{"compound": "ordered WS1.5Se0.5", "space_group": "#6", "system": "nanosheet, 1L", "method": "LDA", "electron affinity (EA) [eV]": 4.04}
{"compound": "MoSeTe", "space_group": "#8", "system": "nanosheet, 1L", "method": "rev-vdW-DF2", "remark": "doubtful", "electron affinity (EA) [eV]": 3.66}
{"compound": "SnHgSe2", "space_group": "#8", "system": "nanosheet, number of layers: 3", "method": "r²SCAN+D3(BJ)", "remark": "doubtful", "electron affinity (EA) [eV]": 4.74}
{"compound": "Ge2PBr", "system": "I-for-Br substitution (IBr) in a sheet, 1-in-8 replacement", "method": "PBE", "remark": "doubtful", "electron affinity (EA) [eV]": 3.85}